Calculated properties

crystal & case & method & remark & result \\
\hline
isolated system of one neutral niobium atom and one neutral xenon atom & lowest electronic state found, spin-unrestricted & scalar-relativistic r²SCAN & - & expectation value of S² (0.35 Å apart) 0.76; expectation value of S² (0.4 Å apart) 0.76; expectation value of S² (0.45 Å apart) 3.77; expectation value of S² (0.5 Å apart) 8.76; expectation value of S² (0.6 Å apart) 3.76; expectation value of S² (0.7 Å apart) 0.77 \\
β-Si$_3$N$_4$(0001) surface with 6.0 NH$_2$ and 6.0 NH groups per nm² & etch step (*N)2SiF2 + H2(g) → (*N)SiHF2 + *NH (H2 breaking the Si-N back bond; once the site has reacted with 1 HF; the site also has a dative bond to *NH2), 1.50 nm² cell & ωB97M-V//r²SCAN+rVV10 with a CCSD(T) cluster correction & r2SCAN+rVV10 missed its lab check on barriers & activation barrier (from the adsorbed state) 1.91 eV; transition-state energy (relative to the separated reactants) 1.81 eV \\
otherwise H-terminated Ge(110) & band of the Ge-Si stretch of SiH3 bonded to Ge (one mode per cell) at the reacting site before the step SiH3* → SiH* + H2(g) (at two bonded surface atoms (Ge-SiH3 and Ge-H)), 1.4 nm² cell & DFT (PBEsol) & - & mean length of the stretching bonds 2.394 Å \\
amorphous In-Ga-Zn oxide (In:Ga:Zn = 3:1:2) & In atom (bonded to 5 O; 3.78 Å from the defect) at an O vacancy (charge +2; the missing O was bonded to 3 In; nearest metals In at 2.1 Å, In at 2.2 Å, In at 2.6 Å, In at 2.7 Å and Zn at 3.6 Å) & LAK on r²SCAN geometries & such values missed their lab check, which had only other elements; a learned potential made the glass; the sign means little, as η is near 1 & quadrupole coupling C_Q of ¹¹⁵In -82 MHz \\
the reactant complex of the gas-phase ligand exchange InF3 + SiH2Cl2 → InClF2 + SiH2ClF & singlet & r²SCAN-D4//ωB97X-D3(BJ) & not checked against measurements & enthalpy at 298 K relative to the separated reactants -60.5 kJ/mol \\
N on O's site in amorphous In-Ga oxide (In:Ga = 2:1) & at an O site originally bonded to In at 2.08 Å, In at 2.14 Å, In at 2.15 Å, In at 2.40 Å & hybrid DFT (HSE06) & a learned potential made the glass; not checked against measurements, and a related check on crystals missed; one site in one model & transition level above valence band (+1/-1) 1.63 eV \\
hydroxylated MgO(111), with 13.1 bridging OH per nm² & reaction O-H* + O-Mg(C5H5)* → (O)2Mg* + CpH (later ligand exchange; following O-H* + MgCp2 → O-Mg(C5H5)* + CpH; the grafted Mg is bonded to one O and two OH of the surface), 0.91 nm² cell & RPBE//r²SCAN+rVV10 & not checked against measurements & reaction energy (to the separated products) 1.85 eV \\
hydroxylated monoclinic ZrO2(-111), with 4.5 bridging OH per nm² & reaction O-H* + Ru(EtCp)2 → O-Ru(EtCp)* + EtCpH (Ru(EtCp)2 = bis(ethylcyclopentadienyl)ruthenium) at a full inhibitor layer of trimethoxy(propyl)silane (bound by Si(nPr)(OMe)3 + H* → SiC5H13O2* + CH4O; 2.3 per nm²), less one molecule per cell,, 1.33 nm² cell & optB88-vdW//r²SCAN+rVV10 & not checked against measurements & transition-state energy (relative to the separated reactants) 1.50 eV; activation barrier (from the adsorbed state) 2.95 eV; shift of the transition-state energy by the inhibitor (inhibited less uninhibited surface, each at its best site) 0.97 eV; reaction energy (from the separated reactants to the adsorbed products) 0.91 eV; reaction energy (from the separated reactants to the separated products) 0.67 eV \\
ZrO$_2$ + 6.25 at.% Si (cation basis), orthorhombic Pbca, antipolar & clamped to the polar phase's (001) plane at -2% biaxial strain, in its own lowest orientation, one quasi-random Zr30Si2O64 cell & DFT (LDA) & not checked against measurements & shortest edge of the pseudocubic cell 4.904 Å; middle edge of the pseudocubic cell 5.066 Å; longest edge of the pseudocubic cell 5.132 Å \\
TaCl$_5$ adsorbate on monoclinic HfO$_2$(001) bearing 7.6 bridging F per nm² from fluorination & coverage 0.95 per nm², intact & ωB97M-V//r²SCAN+rVV10 & not checked against measurements; one of several forms of this termination; the surface is metastable, as it has a lower form & adsorption energy (negative if bound) -2.05 eV \\
initially bare Si0.5Ge0.5(100), with buckled dimers (p(2×2)), after adsorbing 8.2 F per nm² & removal of one surface atom as SiF4(g), 1.23 nm² cell & r²SCAN+rVV10 & not checked against measurements; a rebuilt layer, which a real surface needn't reach; an upper bound; one random arrangement of the alloy & removal energy (at the easiest site found, with any ligands taken from the surface) 1.74 eV \\
amorphous Ga2O3 & Ga atom (bonded to 4 O; 3.81 Å from the defect) at an O vacancy holding one H (charge +1; as H on metal; the missing O was bonded to 3 Ga; nearest metals Ga at 1.7 Å, Ga at 1.8 Å, Ga at 2.4 Å, Ga at 3.0 Å and Ga at 3.1 Å) & HSE06 on r²SCAN geometries & such values missed their lab check; a learned potential made the glass; includes a lasting rearrangement of the glass & quadrupole coupling C_Q of ⁷¹Ga -12.4 MHz \\